formula, system, method, remark, result
clean GaAs(110) slab, "surface As atom (bonded to 3 Ga, and to Si of the adsorbate; 0.4 Å below the adsorbate-free surface's top heavy atom) beside reacted SiCl4 (split into Cl3Si (on As) and Cl (on Ga)), surface coverage 0.74 nm⁻²", r²SCAN ΔSCF on r²SCAN+rVV10 geometries, "its lab check passed, but had no case like this; its calibration, in a metal, may not carry over; other products may be lower", binding energy E_b of the arsenic 3d5/2 level with respect to the vacuum level of the surface without adsorbates (calibrated to one measured line) 46.34 eV
bare Cu(111), "As atom (bonded to 3 H, and to Cu of the surface) of intact adsorbed AsH3, coverage 1.14 per nm²", PBEsol ΔSCF on r²SCAN+rVV10 geometries, "its lab check passed, but had no case like this; its calibration, in a metal, may not carry over", As 3d5/2 core-electron binding energy (CEBE) from E_F on a scale anchored to one measured line 42.58 eV